Task: estimate the r2SCAN+rVV10 result for a Co_Hf⁰ center in CoRh2Hf (P4/mmm) (supercell size: 32 atoms).
Answer: electronic density of states near the Fermi level (within about 0.4 eV) 0.661 states/eV per atom, degree of spin polarisation around EF -40.77 %, total magnetic moment per cell 23.31 Bohr magnetons and maximum local spin moment 2.296 Bohr magnetons